Compound, Space group, Method, Remark, Energy relative to the composition-weighted average of ScInGa₂O₆ and ScInAl₂O₆ in their R3 forms [meV per atom]
ScInAlGaO₆, R3, LDA, doubtful: it includes the strain energy of another functional's geometry, -0.750